First-principles data

- AgInSeS (I212121): r2SCAN + spin-orbit coupling (remark: The undoped crystal's own electrons and holes change the coefficient by 10 μV/K or more up to 10¹⁸ per cm³ at 600 K and up to 10¹⁹ at 900 K, and the second set's often at heavier doping and lower temperature too. Those values, of which some even have their sign reversed, hang on the gap, and on giving electrons and holes the same relaxation time. r2SCAN usually makes a gap too narrow. HSE06 gives these bands a gap of 1.23 eV) Seebeck coefficient at zero doping and T = 600 K -424 uV/K, Seebeck coefficient at zero doping and T = 900 K -292 uV/K
- BeCdSn2As4 (I-42m, tetragonal), T/K = 300: r2SCAN+rVV10 heat-carrier mean free path (median) 210 nm, median phonon group velocity (heat-carrying modes) 2.1 km/s, median τ of heat-carrying phonons 75 ps